Computed values

Ti2Ba3O6 (I4/mmm, #139) / SevenNet-l3i5 (machine-learned potential) / elastic constant C44: 41.41 GPa / Poisson's ratio (Hill average): 0.277 / longitudinal speed of sound in a polycrystal: 5.380 km/s / transverse speed of sound in a polycrystal: 2.990 km/s / elastic Debye temperature: 390.8 K
ZnNi2Mn(110) slab (Fm-3m, #225), 6.0 Å film / HISS / net moment: 1.42 μB/atom
Si4CGe3(11-20) slab (P3m1, #156), 9.2 Å film / HSE / ionization energy: 5.09 eV
ReMoTaS6 (Cm, #8) / rev-vdW-DF2 / volume: 18.1 Å³/atom